Si₄TaTiZr₂ (#6), superlattice with a 2 + 2 repeat by PBEsol => ΔH_f -0.8 eV atom⁻¹
GeSb2Te4, sheet by rev-vdW-DF2 => ΔH_f -0.1 eV atom⁻¹
AuBi₄PdSn₄ (#5), superlattice with a 1 + 1 repeat by PBEsol => ΔH_f -0.1 eV atom⁻¹
B₂FePt (#26) by PET-OMat-S (machine-learned potential) => ΔH_f -0.1 eV atom⁻¹
B-alpha CsI₃Sn by PBE => ΔH_f -1.1 eV atom⁻¹
A15 Mo₃Pt (#223) by PET-MAD-S 1.6 (machine-learned potential) => ΔH_f -0.1 eV atom⁻¹
CFLaY (#166), superlattice with a 4 + 4 repeat by PBEsol => ΔH_f -1.5 eV atom⁻¹
SSe₅Zn₆ (#8) by r2SCAN => ΔH_f -0.9 eV atom⁻¹
MoReS₂Se₂ (#8) by rev-vdW-DF2 => ΔH_f -0.6 eV atom⁻¹
Cu₃NRh (#221) by PBE => ΔH_f 0.3 eV atom⁻¹
PbGePAs (Cm) by r²SCAN+SOC (remark: doubtful: it includes the strain energy of another functional's geometry) => ΔH_f 0.1 eV atom⁻¹
ordered Hf₀.₅Ti₀.₅Ge (#38) by vdW-DF2 (remark: doubtful: this method may have relaxed the cell to another structure than the given one) => ΔH_f -0.2 eV atom⁻¹